Compound	Space group	System	Theory	Remark	Result	experiment
ZnHgSe2	P-4m2	-	LDA	-	unit-cell edge length a 4.099 Å; cell length c 5.892 Å; density 7.112 g cm⁻³; average nearest-neighbor distance ⟨d_NN⟩ 2.480 Å	-
pyrochlore cadmium pyroantimonate	-	uniaxial strain ∥ [001]: +2%	PBEsol	-	density 6.942 g cm⁻³; average nearest-neighbor distance ⟨d_NN⟩ 2.055 Å; shortest Cd nearest-neighbour distance 2.242 Å; maximum distance from Cd to its first-shell neighbors 2.242 Å; average strain perpendicular to the loading direction -0.566 %	-
Sc3Al2BN6	Cm	-	PET-OMAD-S (machine-learned potential)	-	mean atomic volume 11.9 Å³ per atom	-
RuCo2NiSi8	P4/mmm, tetragonal	-	PBEsol	-	unit-cell edge length a 5.346 Å; cell length c 5.531 Å; density 5.276 g cm⁻³; average nearest-neighbor distance ⟨d_NN⟩ 2.317 Å; shortest Co nearest-neighbour distance 2.304 Å; maximum distance from Co to its first-shell neighbors 2.304 Å	-
wurtzite cadmium monosulfide	-	biaxial ε_∥ = -1%, (10-10) plane	HSE06@PBE	-	calculated electronic band gap 2.13 eV	unstrained CdS (wurtzite, P63mc): band gap = 2.5 eV
In6GaAlN8	P3m1, trigonal	-	GFN1-xTB (tight binding)	-	mean atomic volume 16.0 Å³ per atom	-
Hf2VNbSi4	Pmmm, orthorhombic	-	PBE	-	density of electronic states g(E) within roughly 0.2 eV on either side of the Fermi level 0.562 states/eV per atom	-
nickeline (nickel monoarsenide)	P63/mmc, hexagonal	-	revPBE	-	density of electronic states g(E) within roughly 0.2 eV on either side of the Fermi level 0.621 states/eV per atom; Fermi-surface average of v_F 5.155 10⁵ m/s	-
zinc-blende SiGe	F-43m	-0.75% biaxial strain in the (001) plane	PBEsol	-	calculated minimum direct band gap 1.705 eV	-
TbSm2Ni12Zn3	P6/mmm, hexagonal	-	PBE	-	enthalpy of formation -0.38 eV atom⁻¹	-
ordered WS1.25Se0.75	P3m1, trigonal	biaxial ε_∥ = -3%, (0001) plane	PBE0	-	calculated electronic band gap 1.74 eV	-
Al4PAs2Sb	Pmm2, orthorhombic	biaxial ε_∥ = +3%, (001) plane	PBEsol	-	lowest ω_opt(Γ) (< 0 if imaginary) 69.66 cm-1	-
Ti3S4Se2	-	two-dimensional (2D) nanosheet	PW91	-	calculated electronic band gap 0.00 eV	-
InAlO3	R3	+1.5% biaxial strain in the (0001) plane	PBEsol	-	unit-cell edge length a 5.333 Å; cell length c 13.51 Å; density 5.682 g cm⁻³; average nearest-neighbor distance ⟨d_NN⟩ 1.974 Å; shortest O nearest-neighbour distance 1.925 Å; maximum distance from O to its first-shell neighbors 2.196 Å	-
CaPbHfTiO6	Pm, monoclinic	pressure: 6 GPa	GLLB-SC	doubtful	effective mass of electrons 1.19 m_e	-
Ag5Pb2O6	P-31m, trigonal	uniaxial strain ∥ [0001]: -2.4%	PBE	-	density of electronic states g(E) within roughly 0.4 eV on either side of the Fermi level 0.118 states/eV per atom; E_strain 3.419 meV per atom; uniaxial stress (+ tensile, − compressive) -2.764 GPa	-
Hg2CdTe3	Imm2	-	PET-OMat-S (machine-learned potential)	-	mean atomic volume 36.8 Å³ per atom	-
Sr3CaMn4O12	C2, monoclinic	-	PBE+U	-	calculated k-mesh bandgap (can be wider than the actual bandgap, values under 0.1 eV given as 0) 0.00 eV	-
MgCd2S3	Pmn21	-	HSE06@PBE	-	calculated minimum direct band gap 2.525 eV	-
manganese disilicide	I4/mcm, tetragonal	-	PBE	-	elastic constant C33 363.1 GPa; elastic constant C44 95.12 GPa; Hill-averaged Poisson ratio 0.240; polycrystalline P-wave velocity 8.275 km s⁻¹; transverse elastic wave velocity in the polycrystal 4.840 km s⁻¹; θ_D from the mean sound velocity 687.7 K	-
LiPS3	C2/m	-1% uniaxial strain along [010]	revPBE+D3	-	calculated minimum direct band gap 2.077 eV	-
ordered CdSe0.2Te0.8	R3m, rhombohedral	(0001) biaxial strain, ε_∥ = -3.6%, ε_⊥ = 0	bond-order (force field)	-	E_strain 24.98 meV per atom; mean biaxial stress (tension positive) -3.547 GPa	-
W2Mo	Fmmm, orthorhombic	-	PBEsol	without LO-TO splitting	highest optical phonon frequency at Γ 232 cm-1	-
rutile GeO2	P42/mnm	+0.8% uniaxial strain along [100]	GW (G₀W₀@PBE)	-	calculated minimum direct band gap 3.029 eV	unstrained GeO2 (rutile, P42/mnm): band gap = 4.68 eV